First-principles data

crystal; system; method; shortest Hf bond length at the most stable site at the domain wall [angstrom]; QTAIM (Bader) net charge of Hf at its lowest-energy position at the domain wall [e]; shortest bond length of Hf in the energetically favored domain [angstrom]; Bader charge on Hf in the energetically favoured domain [e]
Hf on the Al site at the 180° domain boundary on the (101̄0) plane in wurtzite AlN; zigzag IDB* under -2% biaxial strain normal to the polar axis, one defect in charge state +1 per 92 Å² of boundary; r2SCAN+rVV10; 2.00; 2.32; 2.00; 2.32